First-principles data

| compound | case | functional | remark | calculated change in the band gap on doping (between the host-like band edges) [eV] |
|---|---|---|---|---|
| InGaZnO4 (R3m) with Ti on 11.1% of the Zn sites (1.4×10²¹ cm⁻³) | crystal with Ga and Zn in separate layers, periodic array of neutral dopants, at the undoped r2SCAN lattice, no spin-orbit coupling | r²SCAN | the same calculation in HSE06 missed its lab check; dopant states pin the Fermi level, so the carrier count is an estimate | 0.179 |
| Ge-site-doped SiGe (F-43m) with 3.7×10²⁰ Ga atoms per cm³ (1.56% of that sublattice) | ordered alloy, periodic array of neutral dopants, at the undoped r2SCAN lattice, no spin-orbit coupling | TASK on r2SCAN geometries | the same calculation in HSE06 missed its lab check | -0.040 |
| InAs (F-43m) with Cd on 6.25% of the In sites (1.1×10²¹ cm⁻³) | periodic array of neutral dopants, at the undoped r2SCAN+rVV10 lattice, no spin-orbit coupling | r²SCAN | the same calculation in HSE06 missed its lab check | 0.017 |